Simulation summary

triclinic C4H5N3Se in P-1, No. 2, under 4.5 GPa pressure by PET-OMat-S+D3(BJ) (machine-learned potential) → lowest optical phonon at the zone centre (negative if imaginary) 88.60 cm⁻¹
monoclinic AgCu8NiPt2 in P2/m, No. 10 by DFT (r2SCAN) (remark: doubtful: it includes the strain energy of another functional's geometry) → energy of formation -0.04 eV per atom